First-principles data

| Compound | Method | Theoretical density [g cm⁻³] | Signed distance to the hull of all other phases (positive above) [meV atom⁻¹] | Atomization energy per atom [eV/atom] | measured |
|---|---|---|---|---|---|
| tetragonal AgInSe2 | r2SCAN+rVV10 | 5.71 | -19 | 3.29 | density 5.81 g/cm³ (chalcopyrite, X-ray), cohesive energy 3.122 eV per atom (mass spectrometry) |